crystal & system & functional & remark & result \\
\hline
clean (110) facet of W & reaction HfCp(NMe2)3 → C11H22HfN3* + H* (by C-H scission; HfCp(NMe2)3 = (cyclopentadienyl)tris(dimethylamido)hafnium) at a full inhibitor layer of 1,3-dimethylimidazol-2-ylidene (bound by IMe → C5H7N2* + ½ H2; 3.4 per nm²), A = 1.48 nm² per cell & optB88-vdW//r²SCAN+rVV10 & not checked against measurements; an unconfirmed saddle & transition-state energy relative to the separated reactants 0.96 eV; activation energy E_a referenced to the adsorbed state 1.96 eV; inhibitor-induced shift in transition-state energy (inhibited minus uninhibited surface, each at its best site) 3.48 eV \\
bare Cu(111) & reaction Hf(NEtMe)4 → C12H31HfN4* + H* (by C-H scission; Hf(NEtMe)4 = tetrakis(ethylmethylamido)hafnium) at a full inhibitor layer of acetylacetone (enol) (bound by Hacac → C5H7O2* + ½ H2; 2.7 per nm²), 1.48 nm² cell & rev-vdW-DF2//r²SCAN+rVV10 & not checked against measurements; the inhibitors move aside, over an unknown barrier & transition-state energy relative to the separated reactants 0.66 eV; activation energy E_a referenced to the adsorbed state 1.57 eV; inhibitor-induced shift in transition-state energy (inhibited minus uninhibited surface, each at its best site) 1.42 eV \\
clean (0001) facet of Ru & reaction Ru(EtCp)2 → C14H17Ru* + H* (by C-H scission; Ru(EtCp)2 = bis(ethylcyclopentadienyl)ruthenium) at a full inhibitor layer of trimethylamine (bound by NMe3 → C3H8N* + ½ H2; 3.2 per nm²), less one molecule per cell,, A = 1.57 nm² per cell & r²SCAN+rVV10 & not checked against measurements & transition-state energy relative to the separated reactants -0.57 eV; activation energy E_a referenced to the adsorbed state 0.41 eV; inhibitor-induced shift in transition-state energy (inhibited minus uninhibited surface, each at its best site) 1.72 eV; reaction energy to the adsorbed products, relative to the separated reactants -1.20 eV \\
Si42C10O64 model of amorphous silicon oxycarbide containing 9 at.% carbon and no hydrogen & reaction Si-O + H2 → Si-H + H-O of one molecule with one Si-O bond, for one 1.7 Å Si–O bond selected for low transition-state energy, attacked Si coordinated by 3 O and 1 C, leaving O by 2 Si, Si–O–Si angle 125° & PBE0-D3(BJ) on r²SCAN+rVV10 geometries & barely checked against measurements; the glass is a bond-switching model; probably about 0.2 eV too low, to judge by coupled cluster on molecules & transition-state energy relative to the gas-phase molecule and pristine glass 1.40 eV; E_a (from the molecule's lowest state next to the bond) 1.55 eV \\
borophosphosilicate glass with three B and two P to 14 Si (modelled as Si28B6P4O75) & reaction P-O + HF → P-F + H-O of one molecule with one P-O bond, at one 1.56 Å bond picked as typical, with the attacked P bonded to 4 O, and the leaving O to 1 P and 1 Si at an angle of 151° to the bond & r²SCAN on r²SCAN+rVV10 geometries & barely checked against measurements; the glass is a bond-switching model; other bonds change too; probably about 0.2 eV too low, to judge by coupled cluster on molecules; the highest of 3 saddles; the H passes by way of another atom; a higher saddle may lie on the way & transition-state energy relative to the gas-phase molecule and pristine glass 0.99 eV; E_a (from the molecule's lowest state next to the bond) 1.42 eV \\
a-HfO2 slab with 6.7 surface OH per nm² & reaction O-[C4H12NSi]* + Hf(MeCp)2Me(OMe) → O-Hf(MeCp)2(OMe)* + [C4H12NSi]Me (Hf(MeCp)2Me(OMe) = methoxo(methyl)bis(methylcyclopentadienyl)hafnium) at a full inhibitor layer of bis(dimethylamino)dimethylsilane (bound by SiMe2(NMe2)2 + H* → SiC4H12N* + C2H7N; 1.7 per nm²), A = 1.19 nm² per cell & optB88-vdW//r²SCAN+rVV10 & not checked against measurements; from a constrained structure, not a true saddle; one patch of a glass that a learned potential made; other bonds change too & transition-state energy relative to the separated reactants 2.96 eV; activation energy E_a referenced to the adsorbed state 3.93 eV \\
a-Al2O3 slab with 7.2 surface OH per nm² & reaction [C4H10O3P]* + Mo(cht)(CO)3 → [C4H10O3P]Mo(cht)(CO)2* + CO (Mo(cht)(CO)3 = tricarbonyl(cycloheptatriene)molybdenum) at a full inhibitor layer of butylphosphonic acid (bound by BuPO3H2 + OH* → PC4H10O3* + H2O; 5.4 per nm²), A = 1.11 nm² per cell & optB88-vdW//r²SCAN+rVV10 & not checked against measurements; a higher saddle may lie on the way; from a constrained structure, not a true saddle; one patch of a glass that a learned potential made; the reference layer relaxed to a lower form; the slab has a lower form & transition-state energy relative to the separated reactants 1.85 eV; activation energy E_a referenced to the adsorbed state 2.81 eV \\
Zn2SiO4 in non-crystalline form & reaction Si-O + HF → Si-F + H-O of one molecule with one Si-O bond, average of 2 typical bonds & rev-vdW-DF2 on r²SCAN+rVV10 geometries & barely checked against measurements; a learned potential made the glass; probably about 0.2 eV too low, to judge by coupled cluster on molecules; the search is unsure in glasses with a metal; many such bonds gave no path; the molecule may have easier ways to react; at some sites a higher saddle may lie on the way & transition-state energy relative to the gas-phase molecule and pristine glass 1.20 eV \\
a-SiO2 slab with 4.1 surface OH per nm² & reaction O-H* + Al(iBu)3 → O-Al(iBu)2* + isobutane (Al(iBu)3 = triisobutylaluminium), A = 1.45 nm² per cell & ωB97M-V//r²SCAN+rVV10 & r2SCAN+rVV10 missed its lab check on barriers; one patch of a glass that a learned potential made; the reference surface relaxed to a lower form; the slab has a lower form & transition-state energy relative to the separated reactants -0.94 eV \\
amorphous SiOCN with 11% H (modelled as Si40O40N18C10H14) & reaction Si-O + H2O → Si-OH + H-O of one molecule with one Si-O bond, at one 1.63 Å bond picked as typical, with the attacked Si bonded to 2 O, 1 N and 1 C, and the leaving O to 2 Si at an angle of 126° to the bond & r²SCAN+rVV10 & barely checked against measurements; the glass is a bond-switching model; probably about 0.2 eV too low, to judge by coupled cluster on molecules; the attacked bond doesn't fully break & transition-state energy relative to the gas-phase molecule and pristine glass 1.27 eV; E_a (from the molecule's lowest state next to the bond) 2.07 eV \\
amorphous Si3N4 with 4.3 NH2 and 4.3 NH per nm² & reaction WF6 → WF5* + F* at a full inhibitor layer of acetic acid (bound by AcOH + NH2* → C2H3O2* + NH3; 4.3 per nm²), 1.16 nm² cell & HSE06-D3(BJ)//r²SCAN+rVV10 & not checked against measurements; its edge-sharing tetrahedra may be unusually reactive; one patch of a glass that a learned potential made; the slab has a lower form & transition-state energy relative to the separated reactants -0.11 eV; activation energy E_a referenced to the adsorbed state 0.40 eV; inhibitor-induced shift in transition-state energy (inhibited minus uninhibited surface, each at its best site) 0.38 eV; reaction energy to the adsorbed products, relative to the separated reactants -0.80 eV \\
amorphous Si46N32C26H28 (SiCN:H, [H] = 21 at.%) & reaction Si-C + HF → Si-F + H-C of one molecule with one Si-C bond, one typical bond, r = 1.91 Å, θ(Si–C–X) = 97°/112°/127°, nearest neighbors of attacked Si: 2 N and 2 C, of leaving C: 1 H and 3 Si & PBE0-D3(BJ) on r²SCAN+rVV10 geometries & barely checked against measurements; the glass is a bond-switching model; this glass's gap and easiest reactions may be those of defects; probably about 0.2 eV too low, to judge by coupled cluster on molecules & transition-state energy relative to the gas-phase molecule and pristine glass 1.47 eV; E_a (from the molecule's lowest state next to the bond) 2.02 eV \\
hydroxylated monoclinic ZrO2(-111), with 4.5 bridging OH per nm² & reaction [C4H9O]* + Ru(tmm)(CO)3 → [C4H9O]Ru(tmm)(CO)2* + CO (Ru(tmm)(CO)3 = tricarbonyl(trimethylenemethane)ruthenium) at a full inhibitor layer of butanal (bound by butanal + H* → C4H9O*; 3.0 per nm²), less one molecule per cell,, 1.33 nm² cell & ωB97M-V//r²SCAN+rVV10 & not checked against measurements; an unconfirmed saddle & transition-state energy relative to the separated reactants 0.82 eV; activation energy E_a referenced to the adsorbed state 1.89 eV \\
bare TiN(100) & reaction [C4H9O3P]H* + MoCl5 → [C4H9O3P]MoCl4* + HCl at a full inhibitor layer of butylphosphonic acid (bound by BuPO3H2 → PC4H10O3* + ½ H2; 5.6 per nm²), less one molecule per cell,, 1.78 nm² cell & r²SCAN+rVV10 & not checked against measurements; an unconfirmed saddle & transition-state energy relative to the separated reactants -0.69 eV \\
clean (110) facet of Mo & reaction MoOCl4 → MoCl4* + O*, A = 1.12 nm² per cell & RPBE//r²SCAN+rVV10 & r2SCAN+rVV10 missed its lab check on barriers; a higher saddle may lie on the way; a structure isn't fully relaxed; an unconfirmed saddle & transition-state energy relative to the separated reactants -3.51 eV \\
Cu2O(100) with 5.6 bridging OH/nm² (model of native copper oxide) & reaction O-H* + MoCl5 → O-MoCl4* + HCl at a full inhibitor layer of acetylacetone (enol) (bound by Hacac + OH* → C5H7O2* + H2O; 2.8 per nm²), less one molecule per cell,, A = 1.43 nm² per cell & optB88-vdW//r²SCAN+rVV10 & not checked against measurements; an unconfirmed saddle & transition-state energy relative to the separated reactants -1.24 eV; activation energy E_a referenced to the adsorbed state 0.93 eV; inhibitor-induced shift in transition-state energy (inhibited minus uninhibited surface, each at its best site) 0.49 eV \\